DFT results

Task: estimate the RPBE//r²SCAN+rVV10 result for an inhibitor layer of methoxytrimethylsilane (bound by SiMe3(OMe) → SiC4H11O* + ½ H2) on bare (111) face of copper (1.48 nm² cell) (remark: r2SCAN+rVV10 missed its lab check on layers' densities and losses; the full layer is bonded otherwise than a lone molecule; the full layer is unfavourable at 200 °C and 100 Pa; this layer may not form).
Answer: saturation coverage (until sites run out or further molecules gain over 0.5 eV less than the first) 2.7 molecules per nm²

Q: What does rev-vdW-DF2//r²SCAN+rVV10 give for an inhibitor layer of isopropanol (bound by iPrOH + OH* → C3H7O* + H2O) on a-Al2O3 (7.2 OH/nm²) (1.11 nm² cell) (remark: r2SCAN+rVV10 missed its lab check on layers' densities and losses; one patch of a glass that a learned potential made; the slab has a lower form)?
A: The saturation coverage (until sites run out or further molecules gain over 0.6 eV less than the first) is 3.6 molecules per nm².

Task: estimate the r²SCAN+rVV10 result for an inhibitor layer of dichlorodimethylsilane (bound by SiMe2Cl2 → SiC2H6* + 2 Cl*) on bare W(110) (1.48 nm² cell) (remark: this method missed its lab check on layers' densities and losses; its electronic state is in doubt).
Answer: saturation coverage (until sites run out or further molecules gain over 0.7 eV less than the first) 2.0 molecules per nm²

Q: What does r²SCAN+rVV10 give for an inhibitor layer of isopropanol (bound by iPrOH → C3H7O* + H*, opening a bond of the surface) on amorphous Si3N4 with surface densities of 4.3 NH2 and 4.3 NH per nm² (1.16 nm² cell) (remark: this method missed its lab check on layers' densities and losses; one more molecule would fit; one patch of a glass that a learned potential made; sensitive to the site; the slab has a lower form; this layer may not form)?
A: The saturation coverage (until sites run out or further molecules gain over 0.8 eV less than the first) is 1.7 molecules per nm².

Task: estimate the optB88-vdW//r²SCAN+rVV10 result for an inhibitor layer of trimethoxy(propyl)silane (bound by Si(nPr)(OMe)3 → SiC5H13O2* + CH3O*) on bare (100) face of TiN (1.78 nm² cell) (remark: r2SCAN+rVV10 missed its lab check on layers' densities and losses; its electronic state is in doubt).
Answer: saturation coverage (until sites run out or further molecules gain over 0.5 eV less than the first) 1.7 molecules per nm²

Task: estimate the ωB97M-V//r²SCAN+rVV10 result for an inhibitor layer of iodoethane (bound by EtI → C2H5* + I*) on amorphous HfO2 with 6.7 OH per nm² (1.19 nm² cell) (remark: r2SCAN+rVV10 missed its lab check on layers' densities and losses; one patch of a glass that a learned potential made).
Answer: saturation coverage (until sites run out or further molecules gain over 0.5 eV less than the first) 1.7 molecules per nm²

Q: What does HSE06-D3(BJ)//r²SCAN+rVV10 give for an inhibitor layer of aniline (bound by aniline + OH* → C6H6N* + H2O) on a-SiO2 (4.1 OH/nm²) (1.45 nm² cell) (remark: r2SCAN+rVV10 missed its lab check on layers' densities and losses; one patch of a glass that a learned potential made; the full layer is unfavourable at 200 °C and 100 Pa; the slab has a lower form; this layer may not form)?
A: The saturation coverage (until sites run out or further molecules gain over 0.5 eV less than the first) is 3.4 molecules per nm².

Task: estimate the RPBE//r²SCAN+rVV10 result for an inhibitor layer of butanethiol (bound by BuSH → C4H9S* + ½ H2) on (110)-oriented Mo with a (2×1) superstructure of O in threefold hollows (one O per two surface Mo atoms) (1.82 nm² cell) (remark: r2SCAN+rVV10 missed its lab check on layers' densities and losses).
Answer: saturation coverage (until sites run out or further molecules gain over 1.3 eV less than the first) 4.4 molecules per nm²

Task: estimate the rev-vdW-DF2//r²SCAN+rVV10 result for an inhibitor layer of 1-hexyne (bound by BuCCH → C6H9* + ½ H2) on bare Ru(0001) (1.57 nm² cell) (remark: r2SCAN+rVV10 missed its lab check on layers' densities and losses).
Answer: saturation coverage (until sites run out or further molecules gain over 2.0 eV less than the first) 6.3 molecules per nm²